Simulation summary

Q: What does r2SCAN+rVV10 give for the reaction Hf(NMe2)4 → C8H23HfN4* + H* (by C-H scission; Hf(NMe2)4 = tetrakis(dimethylamido)hafnium) at a full inhibitor layer of benzoic acid (bound by PhCOOH → C7H5O2* + ½ H2; 2.0 per nm²), less one molecule per cell, on bare W(110) surface (slab cell with a surface area of 1.48 nm²)?
A: The reacting C-H distance at the transition state is 1.49 Å, the reacting H-W distance at the transition state is 1.80 Å and the reacting C-W distance at the transition state is 2.36 Å.